DFT results

[PET-OMAD-S (machine-learned potential)] ordered AgCuZn0.5Cd0.5 [Imm2]: mixing enthalpy with respect to Imma AgCuCd and Imma AgCuZn = 1.339 meV/atom